r2SCAN predicts that GaVS$_{2}$ (space group P$\bar{6}$m2) has a L* value of 77, a CIE a* of -2, a CIELAB yellow-blue coordinate b* of -6 and a C* value in CIELAB color space of 6. r2SCAN+rVV10 predicts that TaI$_{5}$Cl$_{6}$ (space group P$\bar{1}$) has a formation energy of -0.9 eV per atom. r2SCAN shifted to the HSE06 gap predicts that Ag5SbO5 (space group C2/m) has a calculated energy difference ΔE (absorption onset minus band gap) of 0.23 eV, a direct absorption edge (α = 10 μm⁻¹) of 2.11 eV, an absorption coefficient at 589 nm from direct transitions of 10 per μm and an ideal solar cell efficiency η (thickness L = 0.5 μm, direct absorption) of 24.7 %. r2SCAN gives KAuO2 (space group Cmcm) a 44 component of the elastic stiffness tensor in Voigt notation of 23.6 GPa, a 55 component of the elastic stiffness tensor in Voigt notation of 7.3 GPa and a 66 component of the elastic stiffness tensor in Voigt notation of 7.1 GPa. r2SCAN gives RbPt3AlO8 (space group Cm) an E above hull of 0.0 meV/atom, a cohesive energy E$_{c}$ of 4.72 eV per atom, a density ρ of 8.87 g/cc and a SOC-corrected formation energy of -1.348 eV per atom. r2SCAN+U gives TiTa$_{2}$O$_{6}$ (space group P4$_{2}$/mnm) a largest spin magnetic moment in an atom-centered sphere of 1.15 Bohr magnetons and an E(best non-AM order) − E(best AM order) of -21 meV per magnetic atom. r2SCAN predicts that Pd2PtSb4 (space group C2/m) has a density of states at the Fermi energy of 0.35 per eV per atom. r2SCAN+rVV10 predicts that C$_{10}$H$_{8}$Br$_{2}$CdN$_{2}$ (space group C2/c) has an electron DOS effective mass of 4.5 m_e, an effective conduction band density of states (300 K) of 2.4e+20 per cm³, an energy separation between the two lowest conduction bands of 0.49 eV, a hole eff. mass of 5.9 m_e, a valence band DOS mass of 12 m_e and a valence-band effective DOS at 300 K of 9.9e+20 per cm³. r2SCAN gives NbFe$_{5}$ (space group F$\bar{4}$3m) a bulk modulus B of 171 GPa. r2SCAN+U predicts that AcCr(PO$_{4}$)$_{2}$ (space group P$\bar{3}$) has an onset of opposite-spin states below the top of the valence band of 0.92 eV and an opposite-spin CBM relative to the overall CBM of 0.69 eV. HSE06 gives C5H9EuN2O8 (space group C2221) a valence-band effective DOS at 300 K of 1.7e+20 per cm³. r2SCAN gives Y$_{2}$Ni$_{3}$IrGa$_{4}$ (space group P$\bar{4}$m2) an unscreened Drude plasma frequency ħω_p of 4.53 eV, a lowest principal unscreened plasma frequency of 3.68 eV, an energy of the lowest-lying plasmon of 14.36 eV, a localised surface plasmon Q factor (−ε$_{1}$/ε$_{2}$) for 633 nm light of 0.33, a percentage of solar radiation absorbed by an opaque slab of 37 % and a T$_{lum}$ (film thickness 10 nm) of 29 %.